Computed values

## TlMoO₂(PO₄) (Fddd, no. 70)
r2SCAN shifted to the HSE06 gap results
absorption threshold for vertical transitions at α = 1 μm⁻¹: 4.00 eV
computed E_onset − Eg: 0.16 eV
absorption threshold for vertical transitions at α = 10 μm⁻¹: 4.46 eV
α_dir(589 nm): 0.00 per μm
ideal PCE at 0.5 μm absorber thickness (direct transitions only): 0.0 %

## GdSi3N5 (P212121)
DFT-r2SCAN results
ΔEf: -1.4 eV per atom

## Ba₂GeBi₂ (P2₁/c, no. 14)
r2SCAN+rVV10 results
n(Ba 5p) per atom summed over filled states: 6.0
occupied Ba 5p band center relative to the valence band maximum: -13.89 eV
n(Ge 4s) per atom summed over filled states: 1.5
occupied Ge 4s band center relative to the valence band maximum: -8.63 eV
n(Ge 4p) per atom summed over filled states: 2.9
n(Bi 6s) per atom summed over filled states: 1.8

## NaCd₂Zn₂As₃ (R-3m, no. 166)
r2SCAN shifted to the HSE06 gap results
zero-frequency electronic refractive index: 3.55
high-frequency dielectric constant: 12.6
refractive index n (λ = 589 nm): 4.30
birefringence in the long-wavelength limit: 0.495
birefringence Δn at 589 nm: 0.154
absorption threshold for vertical transitions at α = 1 μm⁻¹: 0.49 eV

## Y₃FeGa₃Ge₂ (P-62m, no. 189)
DFT-r2SCAN results
remark: metallic, and in good metals electrons carry most of the heat
K/μ: 1.43
vl: 5.09 km s⁻¹
shear wave velocity: 3.06 km s⁻¹
average sound speed v_avg: 3.39 km s⁻¹
Debye temperature: 375 K
lower limit of lattice thermal conductivity: 0.86 W/(m K)

## Na4BiIn3O8 (R-3m)
r2SCAN shifted to the HSE06 gap results
ordinary index no at 589 nm (E ⊥ c): 2.11
real part of the refractive index for E ∥ c at 589 nm: 1.98

## Ti₄VO₈ (P1, no. 1)
r2SCAN+U results
elastic modulus c44: 88.6 GPa
elastic modulus c55: 66.1 GPa
elastic modulus c66: 77.8 GPa
elastic modulus c14: -12.5 GPa
elastic modulus c15: 12.0 GPa
elastic modulus c16: 1.5 GPa

## NaLiHgBr₄ (Imma, no. 74)
r2SCAN+rVV10 results
n(Hg 5d) per atom summed over filled states: 10
occupied Hg 5d band center relative to the valence band maximum: -5.46 eV
n(Br 4p) per atom summed over filled states: 5.6
occupied Br 4p band center relative to the valence band maximum: -1.24 eV